Computed values

Interstitial Au (Auᵢ) in alpha-quartz SiO₂ (in the growth that favours it most, with chemical potentials relative to the elements of 0 eV for Au) was studied in r2SCAN with HSE06 band edges (remark: a lower state may be missing; not checked against measurements), where its formation energy at the VBM for charge state +1 equals 0.21 eV, its formation energy at the VBM for charge state 0 equals 5.22 eV, its formation energy at the VBM for charge state -1 equals 10.12 eV and its formation energy ΔE_f with the Fermi level at the center of the bandgap equals 4.11 eV. Within r2SCAN+rVV10//rev-vdW-DF2, Mo((CH3)3CN)2Cl2 adsorbed on Mo(110) (remark: the same calculation in rev-vdW-DF2 missed its lab check on binding energies; some starts fell apart, so it may be short-lived) is found to have a harmonic free energy of adsorption at 10 Pa and 200 °C of -4.59 eV, a harmonic free energy of adsorption at 10 Pa and 300 °C of -4.26 eV and a harmonic free energy of adsorption at 10 Pa and 400 °C of -3.93 eV.